Computed values

* Y2CuZnAs2O2 in P-4m2, neutral Zn vacancy, 32-atom cell: HSE electronic DOS in a window of about ±0.4 eV centered on the Fermi energy 0.235 states/eV per atom
* NbIr in Pmma, Mg substituting for Nb (site 2 of 2), 1 in 12: HSE (remark: doubtful: this method may have relaxed the cell to another structure than the given one) electronic DOS in a window of about ±0.4 eV centered on the Fermi energy 0.421 states/eV per atom
* Co8N in No. 225, substitutional P on the N site, substitution level 1/4: LDA electronic DOS in a window of about ±0.4 eV centered on the Fermi energy 1.173 states/eV per atom, spin polarization near EF -47.65 %, total magnetization of the cell 42.14 Bohr magnetons, maximum site-projected spin moment 1.826 Bohr magnetons
* AuCu2Zn in No. 123, neutral Cu on the Zn site, supercell size: 32 atoms: r²SCAN electronic DOS in a window of about ±0.4 eV centered on the Fermi energy 0.287 states/eV per atom